Simulation summary

ZnSe [P42/mnm] by PBE → ρ 4.814 g/cm^3, mean nearest-neighbour (NN) spacing 2.462 Å, lattice parameter along the a axis 6.996 Å, cell parameter along the c axis 4.069 Å, mean separation ⟨d⟩ between selenium and its 4 closest neighbors 2.490 Å; vs observed: ZnSe (cubic, F-43m): density 5.262 g/cm³ (single crystal, 298 K)